First-principles data

| Crystal | Space group | System | Method | Remark | Formation enthalpy [eV] |
|---|---|---|---|---|---|
| rhombohedral Ga$_{6}$AlAsSb$_{6}$ | R3m | neutral O interstitial defect (O$_{i}$), 42-site supercell, all Δμ = 0 relative to the elemental phases | HSE06 | doubtful: it includes the strain energy of another functional's geometry | -1.91 |
| cubic Zr$_{6}$RhSn | Pm-3 | neutral Zr antisite on the Sn site (Zr$_{Sn}$), 32-site supercell, all Δμ = 0 relative to the elemental phases | PET-OMat-S (machine-learned potential) | - | 1.88 |
| hexagonal Sc$_{4}$InGeC$_{2}$ | P-6m2 | neutral Ge antisite on the C site (Ge$_{C}$), 32-site supercell, all Δμ = 0 relative to the elemental phases | PET-OMAD-S (machine-learned potential) | - | 1.97 |
| cubic NbPtCu$_{4}$ | F-43m | neutral vacant Cu site (Va$_{Cu}$), 24-site supercell, all Δμ = 0 relative to the elemental phases | HSE06 | doubtful: it includes the strain energy of another functional's geometry | 0.49 |
| monoclinic Pb$_{5}$Sn$_{3}$SeTe$_{7}$ | Cm | neutral vacant Pb site (Va$_{Pb}$) (site 2 of 5), 48-site supercell, all Δμ = 0 relative to the elemental phases | PBEsol | - | 1.55 |
| monoclinic NbWAl$_{6}$ | C2/m | neutral vacant Al site (Va$_{Al}$) (next to 8 Al, 2 Nb and 2 W), 24-site supercell, all Δμ = 0 relative to the elemental phases | rSCAN | doubtful: it includes the strain energy of another functional's geometry | 0.70 |
| ThOHCl | R-3m | neutral O vacancy, 32-atom cell, from the pure elements | MACE-MPA-0+D3(BJ) (machine-learned potential) | - | 6.83 |
| tetragonal Ga$_{2}$AlBAs$_{4}$ | P-42m | neutral vacant As site (Va$_{As}$), 64-site supercell, all Δμ = 0 relative to the elemental phases | PBEsol+D3 | doubtful: it includes the strain energy of another functional's geometry | 2.57 |